Simulation summary

crystal	functional	remark	result
*Mo(NH3)(CO)3 → *Mo(NH3)(CO)2 + *CO on β-Mo2N(001) (Mo/N-terminated)	optB88-vdW//rev-vdW-DF2	the same calculation in rev-vdW-DF2 missed its lab check; only an estimate, as no saddle converged	activation barrier relative to the adsorbed reactant 0.26 eV
isolated As adatom on the bare InAs(110) surface	HSE06//r2SCAN+rVV10	the same calculation in r2SCAN+rVV10 missed its lab check on barriers; probably depends on the cell's size	Ed (hopping, easiest direction) 1.031 eV
gas-phase reaction WCp2H2 + NH3 → WCpH2(NH2) + CpH	PBE0-D3(BJ)	not checked against measurements; the saddle lies below the separated products; the barrier from the reactants' complex may be much higher	enthalpy of activation at 298 K (one step, relative to separated reactants) 172.9 kJ/mol; entropy of activation at 298 K and 1 bar (elementary step, from separated reactants) -152 J/(mol K)
the reaction cyclo[CH(CH2CH3)CH2CH2CH2CH2]* → cyclo[C(CH2CH3)CH2CH2CH2CH2]* + H* on Si-terminated CoSi2(111)	RPBE//rev-vdW-DF2	not checked against measurements	reaction energy E_rxn, non-interacting separate adsorbates 0.49 eV